Computed values

| formula | space group | case | functional | remark | result |
|---|---|---|---|---|---|
| monoclinic zirconium oxide | - | S at the O position, charge +1, spin 1/2, on the O site with 3 Zr at a mean 2.09 Å, about C1 symmetry, nucleus: O with 3 Zr at 2.07 to 2.17 Å, 3.03 Å from the atom with the most spin | HSE06 | this charge is never the stable one | a_iso(¹⁷O) -6.14 MHz; uniaxial hyperfine constant b of the oxygen-17 nucleus (A∥ = a + 2b) -3.93 MHz; oxygen-17 quadrupole coupling constant (QCC) 1.67 MHz; asymmetry of the EFG tensor 0.51; integrated spin magnetization in the atom's Voronoi volume 0.026 electrons; Ns↑ − Ns↓ in the atom's PAW sphere 0.001 electrons |
| Si₂Cl₆* dissociation to 2 SiCl₃* on the Si termination of NiSi₂(111), precovered with 15.6 Ni per nm² | - | 1.15 nm² cell | optB88-vdW//rev-vdW-DF2 | not checked against measurements | reaction energy E_rxn, non-interacting separate adsorbates -2.35 eV |
| pristine Al(111) slab | - | band of the rock of CH3 bonded to N (mixed with the umbrella of CH3 bonded to Si; the highest in wavenumber of 3 such; one mode per cell) at the reacting site after the step SiMe3* → SiMe2* + Me* (earlier: SiMe3(NMe2) dissociates at its bond to NMe2), 1.1 nm² cell | r²SCAN+rVV10 | such values missed their lab check in r2SCAN+rVV10; the product may have lower forms | harmonic frequency 1226 cm-1 |
| one H2 molecule on free-standing graphene with a trivacancy | - | dissociated and chemisorbed | rev-vdW-DF2 on r²SCAN+rVV10 geometries | bonds of the sheet break open; one such state, which may not be the lowest | net magnetic moment 1.76 Bohr magnetons |
| α-PbO2-type TiO2 with 1 Nd for Ti and 1 Ta for Ti in 16 formula units | - | lowest arrangement found, stress-free, space group P1 | HSE06 on r²SCAN+rVV10 geometries | not checked against measurements; the α-PbO2-type cell is partly reconstructed; the α-PbO2-type cell's phonons weren't tested; 4f levels left out | calculated bandgap energy 4.32 eV |
| amorphous Ga2O3 | - | H atom (of a hydroxyl; nearest O at 0.976 and 1.94 Å; its O has Ga at 1.91 Å (which has 4 O), Ga at 2.05 Å (6 O), Ga at 2.30 Å (6 O)) at interstitial H (charge +1; as a hydroxyl; nearest metals Ga at 2.3 Å, Ga at 2.4 Å, Ga at 2.7 Å, Ga at 2.7 Å and Ga at 3.0 Å) | r2SCAN | such values missed their lab check, which had only other elements; a learned potential made the glass | NQCC C_Q for ²H 0.261 MHz; asymmetry ηQ of the quadrupole coupling tensor 0.06 |
| 4H-SiC | P63mc | Mg on Si's site next to P on C's site, on the quasi-cubic site of C and the quasi-cubic site of Si, net spin 2 μB at charge +1 and 1 μB at charge 0 | DD-r²SCAN | the spin is unsure; such values missed their lab check | vertical emission energy for radiative capture of an electron by the defect in charge state +1 2.48 eV; vertical electron photoionization energy of the defect in charge state 0 3.28 eV; photon energy of vertical emission on hole capture at charge 0, if radiative 0.22 eV; vertical optical ionization energy, hole to the valence band, initial charge state +1 1.03 eV |
| wurtzite AlN | P63mc | B on Al's site next to a vacancy of N, net spin 1 μB at charge +2 and 0 μB at charge +1 | HISS | such values missed their lab check | ΔE_rel at q = +2, initial geometry q = +1 1.22 eV; SHR in charge state +2, from the geometry of charge state +1 31; effective phonon energy at charge +2, +2/+1 configuration coordinate 34 meV; ΔE_rel at q = +1, initial geometry q = +2 1.29 eV; SHR in charge state +1, from the geometry of charge state +2 27; effective phonon energy at charge +1, +2/+1 configuration coordinate 43 meV |
| amorphous gallium zinc oxide with an atomic Ga:Zn ratio of 2:1 | - | O atom (bonded to 1 Ga and 2 Zn; 3.45 Å from the defect) at an O vacancy with one H 3.5 Å away (charge -1; as H on metal; the missing O was bonded to 2 Ga and 1 Zn; the metals nearest to the vacant site are Ga at 1.3 Å, Ga at 1.8 Å, Zn at 2.1 Å, Ga at 3.2 Å and Ga at 3.5 Å) | r2SCAN | not checked against measurements; a learned potential made the glass; metals trap two of the electrons; without the cell's charged background, about 0.2 eV higher per unit of positive charge; with the core hole its sign may differ | O 1s XPS binding energy shift (initial-state approximation) referenced to the mean of all O sites in the defect-free film -0.43 eV; initial-state chemical shift of the O 1s XPS binding energy from the same atom's defect-free value -0.29 eV |
| SiF₂I₂ adsorbed on the (110) facet of tetragonal-phase MoSi₂ terminated by molybdenum and silicon | - | - | detailed balance with unit sticking on RPBE//rev-vdW-DF2 | the same calculation in rev-vdW-DF2 missed its lab check on binding energies | log10 of the rate constant for desorption in s⁻¹ at 200 °C 9.7; log10 of the rate constant for desorption in s⁻¹ at 300 °C 10.9; log10 of the rate constant for desorption in s⁻¹ at 400 °C 11.7 |
| additional B atom in a-Ti₃₇Al₂₇C₃₆ | - | in one cell, at the most stable site, with nearby atoms C 1.53, C 1.68, Ti 2.23, Ti 2.32, Ti 2.38, Ti 2.40, Ti 2.41, Ti 2.54, Ti 2.66 Å away, without zero-point energy | RPBE on rescaled r²SCAN geometries | not checked against measurements; a most stable site has a host atom moved to another place, and a lower one may have been missed; a learned potential made the glass | E_sol per atom at the most stable site, α-rhombohedral B reference -0.80 eV |
| (0001) surface of β-Si₃N₄ with 6.0 NH₂ nm⁻² and 6.0 NH nm⁻² | - | etch step (*N)2Si(OH)2 + H2O(g) + NH3(g) → (*N)Si(OH)3 + *NH + NH3(g) (H2O breaking the Si-N back bond, with NH3 as the proton's relay; once the site has reacted with 1 H2O; the site also has a dative bond to *NH2), 1.50 nm² cell | r²SCAN+rVV10 | other bonds change too | ZPE(separated products) − ZPE(separated reactants) 0.07 eV |
| SiF₂I₂(ads) → SiFI₂(ads) + F(ads) on Si-terminated Mo₅Si₃(110) | - | - | optB88-vdW//rev-vdW-DF2 | the same calculation in rev-vdW-DF2 missed its lab check; the path may rise further; only an estimate, as no saddle converged | ETS − EIS, with the adsorbed reactant as initial state 0.08 eV; Ea,app (from the gas-phase reactant) -0.55 eV |
| Ga₃AlP₄ | P4̄3m, No. 215 | Cr at the Ga position, an ordered alloy, with the pure elements as reservoirs | rev-vdW-DF2 with HSE06 band edges | not checked against measurements | formation energy ΔEf with the Fermi level at the center of the bandgap 1.87 eV; thermodynamically stable charge state at EF = E_VBM + Eg/2 0.00 e |
| H2O adsorbed on Rh(111) precovered with 2.5 Me-amd per nm² | - | 1.57 nm² cell, Me-amd: N,N'-dimethylacetamidinate | optB88-vdW//rev-vdW-DF2 | the same calculation in rev-vdW-DF2 missed its lab check on clean surfaces; the clean surface's cell may differ in width; it binds differently on the clean surface | ΔE_ads relative to the clean surface (positive = weaker adsorption) -0.11 eV |
| a-CaMgSi₂O₆ | - | reaction Mg-O + NH3 → Mg-NH2 + H-O of one molecule with one Mg-O bond, at one 1.97 Å bond picked for a low product, with the attacked Mg bonded to 4 O, and the leaving O to 1 Si and 2 Mg at angles of 112° and 125° to the bond | PBE0-D3(BJ) on r²SCAN+rVV10 geometries | the same calculation in r2SCAN+rVV10 missed its lab check on reaction energies; a learned potential made the glass; other bonds change too; the search is unsure in glasses with a metal; the attacked bond doesn't fully break | ΔEr with respect to the isolated gas molecule and the empty glass host (exothermic if < 0) 0.17 eV |
| Ge(111), with one H on each top Ge atom | - | etch step (*Ge)SiH(OH)2 → *GeH + Si(OH)2(g) (Si(OH)2 leaving), 1.25 nm² cell | transition-state theory on RPBE//r²SCAN+rVV10 | r2SCAN+rVV10 missed its lab check on barriers; the group first parts from its back bond | log10 of the first-order rate constant (s⁻¹) for crossing the reaction barrier at 25 °C -17.5; log10 of the first-order rate constant (s⁻¹) for crossing the reaction barrier at 250 °C -4.4; log10 of the first-order rate constant (s⁻¹) for crossing the reaction barrier at 600 °C 2.6 |
| EtOH adsorbed on bare NiO(100) | - | coverage 0.73 per nm², intact | r²SCAN+rVV10 | no Hubbard U | shortest bond length between an O atom of the adsorbate and an Ni atom of the surface 2.10 Å; shortest hydrogen bond (O-H···O), adsorbate H to acceptor 2.03 Å; maximum change in C–O bond length upon adsorption 0.017 Å; maximum change in O–H bond length upon adsorption 0.015 Å |
| isolated Sn adatom at the A-type step (square microfacet) of Ir(111) | - | - | transition-state theory on RPBE with r²SCAN+rVV10's prefactor | the same calculation in r2SCAN+rVV10 missed its lab check on barriers | per-path rate constant for hopping along the foot of the step at 25 °C 4000 s⁻¹; per-path rate constant for hopping along the foot of the step at 100 °C 250000 s⁻¹; per-path rate constant for hopping along the foot of the step at 250 °C 2.8e+07 s⁻¹; per-path rate constant for hopping along the foot of the step at 400 °C 3.9e+08 s⁻¹ |
| HZO (HfZrO₄) | Pc, No. 7 | complex of Ta at the Hf position and N at the O position, polar orthorhombic phase, Hf and Zr in alternate (001) planes, charge +1, spin 1/2, on the O site with 2 Hf and 1 Zr at a mean 2.11 Å, about C1 symmetry, nucleus: Ta with 1 N at 2.00 Å and 6 O at 2.01 to 2.17 Å, part of the defect, 2.0 Å from the atom with the most spin | HSE06 | transition-metal guests' couplings missed their lab check; this charge is never the stable one; the isotropic part lacks core polarization; in a test radical the isotropic part was over 25% off the all-electron value | ¹⁸¹Ta anisotropic hyperfine parameter b (A∥ = a + 2b) 2.37 MHz |
| titanium-doped HfO₂, orthorhombic, space group Pbcn (No. 60), 6.25% cation-site doping | - | clamped to the polar phase's (001) plane at +1% biaxial strain, in its own lowest orientation, one quasi-random Hf30Ti2O64 cell | r²SCAN+rVV10 | - | mean qB(Ti) 2.38 e; mean qB(Hf) 2.75 e; mean qB(O) -1.36 e |
| hydroxylated monoclinic HfO2(-111), with 2.3 terminal OH, 2.3 bridging OH and 2.3 H2O per nm² | - | Cl atom (in Cl3Si; bonded to Si) of reacted SiCl4 (split into Cl3Si (on Hf and O) and Cl (with no bond to the surface)), coverage 0.76 per nm² | PBEsol ΔSCF on r²SCAN+rVV10 geometries | its lab check passed, but had no case like this; other products may be lower | Cl 2p3/2 binding energy (referenced to the vacuum level of the adsorbate-free surface, calibrated to one measured line) 203.19 eV |
| tantalum monocarbide (TaC) | Fm3̄m, No. 225 | in shear on (111) along [11-2], other stresses relaxed | r2SCAN | past the first instability in r2SCAN | ε⊥ (normal to the slip plane) at shear strain γ = 35% 10.2 %; ε⊥ (normal to the slip plane) at shear strain γ = 38.5% 11.8 %; ε⊥ (normal to the slip plane) at shear strain γ = 42% 13.8 %; ε⊥ (normal to the slip plane) at shear strain γ = 45.5% 16.1 %; ε⊥ (normal to the slip plane) at shear strain γ = 49% 18.4 %; ε⊥ (normal to the slip plane) at shear strain γ = 52.5% 21.4 % |
| α-cristobalite SiO2(101) with 4.9 single silanols per nm² | - | reaction O-Sn(NMe2)3* + H2O2 → O-Sn(NMe2)2(OOH)* + HNMe2 (co-reactant's ligand exchange; following O-H* + Sn(NMe2)4 → O-Sn(NMe2)3* + HNMe2; the grafted Sn is bonded to one O of the surface), 1.63 nm² cell | HSE06-D3(BJ)//r²SCAN+rVV10 with a ωB97M-V cluster correction | r2SCAN+rVV10 missed its lab check on barriers | energy barrier relative to the adsorbed reactants 0.28 eV; energy of the transition state with respect to the infinitely separated reactants -0.55 eV; reverse barrier from the adsorbed products 0.45 eV; overall barrier for reaction and desorption, taken as the largest uphill energy difference from any earlier to any later state 0.77 eV |